Computed values

Fe2Sr2Ge2N [C2/m, no. 12] by r2SCAN -> largest local spin moment inside an integration sphere 2.49 μB
V2ZnO4 [I41/a, no. 88] by r²SCAN+U -> largest local spin moment inside an integration sphere 1.50 μB, relative energy of the lowest-lying non-altermagnetic spin structure (lowest altermagnet taken as zero) -2.7 meV per magnetic atom [expt.: V2ZnO4 (phase not stated): ordered moment = 0.8 μB (for V, 4.2 K)]